Simulation summary

r2SCAN predicts that Sn$_7$Au$_2$Sr$_3$ [P2/m] has an interband ε$_2$ at 3 eV of 13 and an interband ε$_2$ at 5 eV of 4.6.

r2SCAN gives SnGa$_3$Y$_2$ [Pmm2] an interband ε$_2$ at 3 eV of 14 and an interband ε$_2$ at 5 eV of 8.0.